Calculated properties

Within PET-OMat-S (machine-learned potential), Co3 Ge2 Ni5 Si2 [P3m1, no. 156] (remark: without LO-TO splitting) is found to have a top zone-centre optical mode of 362 cm⁻¹. Cd1 Hg1 S1 Te1 [Pmm2, no. 25] was studied in PET-MAD-S 1.6 (machine-learned potential) (remark: without LO-TO splitting), where its top zone-centre optical mode equals 234 cm⁻¹. Hf2 O8 Si1 Sn1 [I-4m2, no. 119] was studied in SevenNet-l3i5 (machine-learned potential) (remark: without LO-TO splitting), where its top zone-centre optical mode equals 912 cm⁻¹. Within LDA, Co2 Si2 Zr1 [I4/mmm, no. 139] (-2.25% uniaxial strain along [110]) (remark: without LO-TO splitting) is found to have a top zone-centre optical mode of 523 cm⁻¹. Within rev-vdW-DF2, Br5 Cs1 I1 Pd1 Rb1 [Imm2, no. 44] (remark: without LO-TO splitting) is found to have a top zone-centre optical mode of 243 cm⁻¹. Co2 Fe1 Ni1 [P-6m2, no. 187] was studied in PET-OMat-S (machine-learned potential) (remark: without LO-TO splitting), where its top zone-centre optical mode equals 274 cm⁻¹. Cu1 Pd5 Sn6 [P-3m1, no. 164] was studied in SevenNet-l3i5 (machine-learned potential) (remark: without LO-TO splitting), where its top zone-centre optical mode equals 201 cm⁻¹. Within PBE+D3(BJ), Mo1 S4 W1 [P-6m2, no. 187] (-1% biaxial strain in the (0001) plane) (remark: without LO-TO splitting) is found to have a top zone-centre optical mode of 472 cm⁻¹. CuAlTe2 [R3m] was studied in PET-MAD-S 1.6 (machine-learned potential) (remark: without LO-TO splitting), where its top zone-centre optical mode equals 373 cm⁻¹. Within PBE, C14 Ge1 Sn1 [P-4m2, no. 115] (-1% biaxial strain in the (001) plane) (remark: without LO-TO splitting) is found to have a top zone-centre optical mode of 1201 cm⁻¹. B2 AuMg (+1.2% uniaxial strain along [001]) was studied in PET-OMat-S (machine-learned potential) (remark: without LO-TO splitting), where its top zone-centre optical mode equals 188 cm⁻¹. Within PET-MAD-S 1.6 (machine-learned potential), a two-dimensional (2D) nanosheet of germanium carbide (GeC) (+1.6% uniaxial strain along a shortest lattice vector, other dimensions held) (remark: without LO-TO splitting) is found to have a top zone-centre optical mode of 821 cm⁻¹.